Computed values

At the r2SCAN on r2SCAN+rVV10 geometries level, a Zn atom (bonded to 2 C, and to O of the surface) of intact adsorbed ZnEt2 on am-InGaZnO₄ with a surface OH concentration of 6.9 per nm² (coverage 0.43 per nm²) (remark: one small patch, and a learned potential made the glass; the surface is metastable, as it has a lower form) shows a Bader charge of Zn (ground state) of 0.86 e, a Bader charge of Zn (with the core hole, counting its charge) of 1.42 e and an adsorbate's gain of Bader electrons with the core hole (which overstates the charge transfer) of 0.15.
At the r2SCAN on r2SCAN+rVV10 geometries level, a surface Zn atom (bonded to 3 O, and to F of the adsorbate; 1.2 Å below the adsorbate-free surface's top heavy atom) beside reacted NF3 (split into NO (with O from the slab, on O) and 3 × F (on Zn)) on hydroxylated wurtzite ZnO(0001), with 5.6 bridging OH per nm² (coverage 0.92 per nm²) (remark: the slab has an unscreened polarization field; other products may be lower) shows a Bader charge of Zn (ground state) of 1.36 e and a Bader charge of Zn (with the core hole, counting its charge) of 1.95 e.
At the DFT (r2SCAN) level, the (V_{Se}–V_{Se}) defect complex in cubic ZnSe (charge +2, atom: Zn with 3 Se at 2.36 to 2.38 Å, 3.1 Å from the defect) shows a Bader charge of Zn (ground state) of 0.77 e and a change in the Bader charge of Zn (from the perfect crystal) of -0.03 e.
According to DFT (r2SCAN), Zn migration by the vacancy mechanism in NbB2 (P6/mmm) (on Nb's site, paired with a vacancy of Nb) has a Bader charge of Zn (in the lowest state) of 0.76 e, a magnetic moment of Zn (in the lowest state) of 0 μB, a relaxation volume (in the lowest state) of -3.6 Å³ and a shortest Zn-B distance (in the lowest state) of 2.10 Å.
At the DFT (r2SCAN) level, zinc interstitial in amorphous ZrSiO₄ (charge +2, mean over cells) (remark: a learned potential made the glass) shows a Bader charge of Zn (at the start of migration) of 1.37 e, a net spin moment (at the start of migration) of 0.0 μB, a distance from Zn to its nearest atom (at the start of migration) of 1.87 Å and a strain energy of the glass (at the start of migration) of 2.16 eV.